{"formula": "NH3* + I* → NH2* + HI* on Si-terminated NbSi2(10-12)", "xc": "optB88-vdW//rev-vdW-DF2", "remark": "the same calculation in rev-vdW-DF2 missed its lab check", "barrier height from the separately adsorbed reactants [eV]": 1.38}
{"formula": "reaction MoH2(EtCp)2* + O* → MoH2(EtCp)* + cyclo[C(CH2CH3)(O)CHCHCHCH]* on Mo(110)", "xc": "r2SCAN+rVV10//rev-vdW-DF2", "remark": "the same calculation in rev-vdW-DF2 missed its lab check; the saddle is only one stage's, and another may be higher; the barrier may be too low, as DFT didn't follow the whole path; DFT didn't follow the whole path", "barrier height from the separately adsorbed reactants [eV]": 2.04}
{"formula": "elementary step Rh(C2H5)(PF3)2* + H* → Rh(PF3)2* + C2H6* on Al/Rh-terminated RhAl(110)", "xc": "r2SCAN+rVV10//rev-vdW-DF2", "remark": "the same calculation in rev-vdW-DF2 missed its lab check", "barrier height from the separately adsorbed reactants [eV]": 0.46}
{"formula": "the reaction CH3C(C)C(C)CH3* + O* → CH3C(C)C(C)CH2* + OH* on Ru(10-11)", "xc": "rev-vdW-DF2", "remark": "this method missed its lab check", "barrier height from the separately adsorbed reactants [eV]": 1.10}
{"formula": "reaction H2* + Cl* → HCl* + H* on Si-terminated hexagonal MoSi2(10-11)", "xc": "r2SCAN+rVV10//rev-vdW-DF2", "remark": "the same calculation in rev-vdW-DF2 missed its lab check; the surface itself rearranges", "barrier height from the separately adsorbed reactants [eV]": 1.11}
{"formula": "WOF4_ads + BH2_ads → WOF3_ads + BH2F_ads over W(110)", "xc": "r2SCAN+rVV10//rev-vdW-DF2", "remark": "the same calculation in rev-vdW-DF2 missed its lab check", "barrier height from the separately adsorbed reactants [eV]": 0.89}
{"formula": "reaction CHCHCHCHCHO* + O* → CHCHCHCCHO* + OH* on the Cu(111) surface", "xc": "optB88-vdW//rev-vdW-DF2", "remark": "the same calculation in rev-vdW-DF2 missed its lab check", "barrier height from the separately adsorbed reactants [eV]": 0.91}
{"formula": "formation of cyclo[C(CHCH3)CHCHCHCH]* and OH* from adsorbed ethylcyclopentadienyl and O* on Rh(111)", "xc": "r2SCAN+rVV10//rev-vdW-DF2", "remark": "the same calculation in rev-vdW-DF2 missed its lab check; the barrier may be too low, as DFT didn't follow the whole path; the slab's lower magnetic state isn't used", "barrier height from the separately adsorbed reactants [eV]": 1.16}
{"formula": "Al(CH3CH(CH2)CH3)3* + TiBr4* → Al(CH3CH(CH2)CH3)3Br* + TiBr3* on the Al-terminated γ-TiAl(110) surface", "xc": "r2SCAN+rVV10//rev-vdW-DF2", "remark": "the same calculation in rev-vdW-DF2 missed its lab check; the energy of spin polarization is rev-vdW-DF2's; the saddle is only one stage's, and another may be higher; DFT didn't follow the whole path; the slab's lower magnetic state isn't used", "barrier height from the separately adsorbed reactants [eV]": 0.79}
{"formula": "the reaction Ti(N(CH3)2)2Cl2* + AlH3* → Ti(N(CH3)2)2Cl* + AlH3Cl* on Al-terminated Al3Ti(110)", "xc": "optB88-vdW//rev-vdW-DF2", "remark": "the same calculation in rev-vdW-DF2 missed its lab check", "barrier height from the separately adsorbed reactants [eV]": 0.76}
{"formula": "reaction Ir(C2H4)2(Cp)* + O* → Ir(C2H4)2* + cyclo[CH(O)CHCHCHCH]* on Ir(211)", "xc": "rev-vdW-DF2", "remark": "this method missed its lab check; only an estimate, as no saddle converged", "barrier height from the separately adsorbed reactants [eV]": 1.19}
{"formula": "reaction CHCHC(CHC)CHC* + O* → CCHC(CHC)CHC* + OH* on the Ni(111) surface", "xc": "optB88-vdW//rev-vdW-DF2", "remark": "the same calculation in rev-vdW-DF2 missed its lab check", "barrier height from the separately adsorbed reactants [eV]": 1.36}
{"formula": "the reaction Ni(dmap)2* + H* → Ni(dmap)* + Hdmap* on Al/Ni-terminated NiAl(110)", "case": "Hdmap: 1-dimethylamino-2-propanol, dmap: 1-dimethylamino-2-propoxide", "xc": "RPBE//rev-vdW-DF2", "remark": "a lower path, on which other bonds change too, may exist; only an estimate, as no saddle converged", "barrier height from the separately adsorbed reactants [eV]": 0.54}
{"formula": "conversion of MoO(NH)Cl4* and H* to MoO(NH)Cl3* and HCl* on the mixed Mo–N termination of β-Mo2N(001)", "xc": "r2SCAN+rVV10//rev-vdW-DF2", "remark": "the same calculation in rev-vdW-DF2 missed its lab check; a much lower path may exist; only an estimate, as no saddle converged; further bonds break past the saddle", "barrier height from the separately adsorbed reactants [eV]": 2.47}
{"formula": "elementary step NH3* + O* → NH2* + OH* on Co/Si-terminated CoSi2(110)", "xc": "RPBE//rev-vdW-DF2", "remark": "the saddle has no imaginary mode on a rigid slab", "barrier height from the separately adsorbed reactants [eV]": 0.96}
{"formula": "reaction SiN(CH3)2* + H* → HN(CH3)2* + Si* on Si-terminated Mo3Si(110)", "xc": "rev-vdW-DF2", "remark": "this method missed its lab check", "barrier height from the separately adsorbed reactants [eV]": 1.19}
{"formula": "reaction Cu(acac)* + H* → Cu* + Hacac* on Al-terminated θ-CuAl2(001)", "case": "Hacac: acetylacetone (enol), acac: acetylacetonate", "xc": "optB88-vdW//rev-vdW-DF2", "remark": "the same calculation in rev-vdW-DF2 missed its lab check; the surface itself rearranges", "barrier height from the separately adsorbed reactants [eV]": 1.52}
{"formula": "reaction SiF* + H* → HF* + Si* on Ru/Si-terminated CsCl-type RuSi(110)", "xc": "RPBE//rev-vdW-DF2", "barrier height from the separately adsorbed reactants [eV]": 2.09}
{"formula": "reaction ZrCl4* + H* → ZrCl3* + HCl* on Si-terminated ZrSi2(021) (axes c < a < b)", "xc": "optB88-vdW//rev-vdW-DF2", "remark": "the same calculation in rev-vdW-DF2 missed its lab check; the saddle is mainly another motion than the bond's breaking", "barrier height from the separately adsorbed reactants [eV]": 1.51}
{"formula": "the reaction WCl5* + H* → WCl4* + HCl* on Si-terminated tetragonal WSi2(112)", "xc": "RPBE//rev-vdW-DF2", "remark": "close to its periodic image, so may depend on the cell's size; only an estimate, as no saddle converged; a reactant or product has no intact minimum", "barrier height from the separately adsorbed reactants [eV]": 2.28}